DFT results

rev-vdW-DF2 gives atomic H adsorbed on Ni/Si-terminated NiSi(111) precovered with 1.9 Me-amd per nm² (1.54 nm² cell, Me-amd: N,N'-dimethylacetamidinate) (remark: the search may have missed a lower arrangement of the layer) a shortest H-Si distance (adsorbate H, surface Si) of 1.51 Å.